Formula & Space group & Case & Theory & Remark & Result \\
\hline
OSiO adsorbed on Si-terminated NbSi2(10-12) & - & - & rev-vdW-DF2 & - & net Bader charge on the adsorbate -1.81 e; work function change on adsorption (one adsorbate per 1.53 nm²) -0.14 eV; highest harmonic wavenumber of the adsorbate 653 cm-1 \\
TiN(111) with a full monolayer of O at the next-layer N lattice sites and 1/3 ML H bonded to O & - & reaction O-H* + HfCp2Me2 → O-Hf(C5H5)2Me* + CH4 (HfCp2Me2 = bis(cyclopentadienyl)dimethylhafnium), A = 0.93 nm² per cell & r2SCAN+rVV10 & this method missed its lab check on barriers; a higher saddle may lie on the way & activation barrier (from the adsorbed state) 0.81 eV; transition-state energy (relative to the separated reactants) -0.21 eV \\
a-InGaZnO$_4$ (low density, 5.53 g/cc) & - & In atom (bonded to 6 O; 3.66 Å from the defect) at an O vacancy holding one H (charge -1; as H on metal; the missing O was bonded to 3 In and 1 Ga; nearest metals Ga at 1.9 Å, In at 2.6 Å, In at 2.7 Å, In at 3.1 Å and Ga at 3.2 Å) & DFT (r2SCAN) & not checked against measurements; a learned potential made the glass; metals trap two of the electrons, and in HSE06 such forms are almost never as stable as charge +1; includes a lasting rearrangement of the glass; without the cell's charged background, about 0.2 eV higher per unit of positive charge; with the core hole its sign may differ & initial-state In 1s binding-energy shift (relative to its element's mean in the defect-free film) -0.23 eV; initial-state In 1s binding-energy shift (relative to the same atom without the defect) 0.00 eV \\
amorphous Al$_2$O$_3$ surface with an OH density of 7.2 nm⁻² & - & reaction O-H* + MoCl5 → O-MoCl4* + HCl at a full inhibitor layer of benzenethiol (bound by PhSH + OH* → C6H5S* + H2O; 2.7 per nm²), less one molecule per cell,, A = 1.11 nm² per cell & HSE06-D3(BJ)//r2SCAN+rVV10 & not checked against measurements; one patch of a glass that a learned potential made; the slab has a lower form & reaction energy (from the separated reactants to the adsorbed products) -0.93 eV; reaction energy (from the separated reactants to the separated products) -0.78 eV \\
beta-silicon nitride & P6$_3$/m, hexagonal & phosphorus-carbon pair ($\mathrm{P_{Si}}$–$\mathrm{C_{Si}}$), charge +1, Cs symmetry, atom: the defect's C, with 3 N as neighbours & DFT (r2SCAN) & - & single-atom (Einstein) wavenumber (stiffest axis, with all other atoms held) 1087 cm-1; single-atom (Einstein) wavenumber (middle axis, with all other atoms held) 1022 cm-1; single-atom (Einstein) wavenumber (softest axis, with all other atoms held) 611 cm-1 \\
asymmetric 50° ($\bar{3}$ 0 1)/($\bar{5}$ $\bar{1}$ 8) GB in C11b-WSi$_2$ & - & - & DFT (r2SCAN) & a lower structure may exist & radius of the largest interstitial hole, to the nearest nucleus 2.38 Å \\
OH-terminated amorphous SiO$_2$ (4.1 OH nm⁻²) & - & O atom (in a molecule with no bond to the surface; bonded to H and C; accepting an H bond from O, donating an H bond to O) of intact adsorbed iPrOH, adsorbate coverage of 0.69 per nm² & r2SCAN ΔSCF on r2SCAN+rVV10 geometries & its lab check passed, but had no case like this; one small patch, and a learned potential made the glass; the surface is metastable, as it has a lower form & core-level O 1s binding energy (from the vacuum level of the adsorbate-free surface, calibrated to one measured line) 538.30 eV; core-level O 1s binding-energy shift (relative to the substrate's own line) 0.10 eV; initial-state part of the O 1s shift (relative to the substrate's own line) -0.16 eV; final-state (screening) part of the O 1s shift (relative to the substrate's own line) 0.26 eV \\
the gas-phase dissociation PEt → P + C2H5 & - & - & B2GP-PLYP-D3(BJ)//ωB97X-D3(BJ) & not checked against measurements & bond dissociation energy at 0 K 2.54 eV \\
a-Al$_2$O$_3$/a-SiO$_2$ interface with a nearby oxygen vacancy & - & 6.1 Å into the amorphous SiO2 from interface 1, total charge 0, reaction: among the atoms of Si-Si + H2, a step that breaks H-H and forms Si-H and Si-H & r2SCAN + harmonic transition-state theory & one path at one site in one model; a more direct path may be much lower; may include a change elsewhere in the stack; only H's modes are counted; no tunnelling; not checked against measurements & kinetic isotope effect on the forward rate, hydrogen over deuterium (at 125 °C) 1.7; kinetic isotope effect on the forward rate, hydrogen over deuterium (at 400 °C) 1.8; kinetic isotope effect on the reverse rate, hydrogen over deuterium (at 125 °C) 2.5; kinetic isotope effect on the reverse rate, hydrogen over deuterium (at 400 °C) 1.8 \\
gaseous ZrH(NHMe)3⁺ & - & doublet, cation of: hydridotris(methylamido)zirconium & ωB97X-D3(BJ) & - & lowest Hirshfeld spin population on one methylamido ligand 0.01; highest Hirshfeld spin population on one methylamido ligand 0.91 \\
(100) surface of cubic (Fm-3m) ZrO2 & - & bare, lowest termination found & r2SCAN+rVV10 & not checked against measurements; keeps its phase only while its symmetry is held & surface energy 2.69 J/m² \\
the reaction SiH2CH3* → SiHCH3* + H* on C54-TiSi2(111) & - & - & non-spin-polarized r2SCAN+rVV10//rev-vdW-DF2 in VASP & the same calculation in rev-vdW-DF2 missed its lab check; these minima needn't be the lowest & forward barrier from the local minimum just before the transition state 0.319 eV; reverse barrier from the local minimum just after the transition state -0.003 eV \\
Ir(EtCp)(cod) adsorbed on Ir(111) & - & cod: 1,5-cyclooctadiene & rev-vdW-DF2 & - & shortest bond from adsorbate C to surface Ir 2.27 Å; longest C-C bond length within the adsorbate 1.54 Å; longest Ir-C bond length within the adsorbate 2.38 Å \\
dimerized Si$_{0.5}$Ge$_{0.5}$(100)-(2×1) with all dimer atoms singly capped by hydrogen & - & etch step (*Si)2Ge(OH)2 + H2O(g) → (*Si)Ge(OH)3 + *SiH (H2O breaking the Ge-Si back bond; once the site has reacted with 1 H2O), reacting Ge: initial d(Ge-O) = 1.79, 1.80 Å, d(Ge-Si) = 2.40, 2.41 Å, 2.41 Å bond broken, 1.22 nm² supercell & HSE06-D3(BJ)//r2SCAN+rVV10 with a CCSD(T) cluster correction & r2SCAN+rVV10 missed its lab check on barriers; one random arrangement of the alloy & activation barrier (from the adsorbed state) 1.87 eV; transition-state energy (relative to the separated reactants) 1.42 eV; reverse barrier 1.44 eV \\
AlH$_2$(N(CH$_3$)$_3$) adsorbed on Al-terminated Al$_3$Ta(110) & - & - & rev-vdW-DF2 & this method missed its lab check & formation energy (against Al(s), CH4(g), NH3(g) and H2(g)) 1.28 eV \\
gas-phase fragmentation of the GeF$_2$(OH)⁻ anion to F⁻ and neutral GeF(OH) & - & - & ωB97M-V//ωB97X-D3(BJ) & not checked against measurements & dissociation energy at 0 K 2.91 eV \\
gaseous Sn(OiPr) & - & name: isopropoxotin & ωB97M-V//ωB97X-D3(BJ) & not checked against measurements & adiabatic electron affinity 0.92 eV \\
tetragonal rutile stannic oxide & - & tantalum-on-tin substitution, charge +1, atom: Sn with 6 O at 2.04 to 2.12 Å, 3.2 Å from the defect & HSE06 ΔSCF on r2SCAN geometries & such values missed their lab check, which had only other elements & core-level Sn 3d binding-energy shift (relative to the perfect crystal) 0.53 eV \\
2H-molybdenum ditelluride & P6$_3$/mmc, hexagonal & germanium-on-tellurium substitution, growth conditions chosen to minimise the dopant's formation energy, chemical potentials of 0 eV (Ge) and -0.19 eV (Te) referenced to the elements & r2SCAN+rVV10 with HSE06 band edges & the defect may not keep this charge in a larger cell; not checked against measurements & formation energy with Fermi level at valence band top (charge +2) 2.21 eV; formation energy with Fermi level at valence band top (charge +1) 1.61 eV \\
gas-phase dissociation SiMe3(OAc)⁺ → SiMe3 + OAc⁺ (rearranged) & - & - & ωB97M-V//ωB97X-D3(BJ) & not checked against measurements & dissociation energy at 0 K 4.10 eV \\
gaseous WS⁻ & - & quartet, anion of: tungsten monosulfide & ωB97M-V//ωB97X-D3(BJ) & a ground state's spin is unsure & electronic energy of the sextet relative to the quartet 0.25 eV \\
NiSi(010) (clean surface, Pnma indexing, b = shortest axis) & - & C atom (in C2H5Zn; bonded to 2 H, C and Zn, and to Ni of the surface) of reacted ZnEt2 (split into C2H5Zn (on Ni and Si) and C2H5 (on Si)), adsorbate coverage of 0.44 per nm² & r2SCAN on r2SCAN+rVV10 geometries & the thin slab distorts; the surface is metastable, as it has a lower form; other products may be lower & Bader charge of C (ground state) -0.30 e; Bader charge of C (with the core hole, counting its charge) -1.15 e; adsorbate's gain of Bader electrons with the core hole (which overstates the charge transfer) 0.62 \\
bare W(110) & - & reaction Ru(dmbd)(CO)3 → Ru(dmbd)(CO)2* + CO* (Ru(dmbd)(CO)3 = tricarbonyl(2,3-dimethylbutadiene)ruthenium), 1.13 nm² cell, gas at 10 Pa & transition-state theory on rev-vdW-DF2//r2SCAN+rVV10 & this method missed its lab check on sticking probabilities; the product can fall back, so it assumes a further step that takes 1 s & log10 of the net rate per site in s⁻¹, ignoring competing reactions (150 °C) -1.2; log10 of the net rate per site in s⁻¹, ignoring competing reactions (250 °C) -0.8; log10 of the net rate per site in s⁻¹, ignoring competing reactions (350 °C) -0.4; log10 of the net rate per site in s⁻¹, ignoring competing reactions (450 °C) -0.2 \\
gas-phase ion-pair formation e⁻ + IrMeCl3 → IrCl3⁻ + CH3⁺ + e⁻ & - & - & PBE0-D3(BJ)//ωB97X-D3(BJ) & not checked against measurements; a ground state's spin is unsure & thermochemical threshold energy at 0 K 8.98 eV \\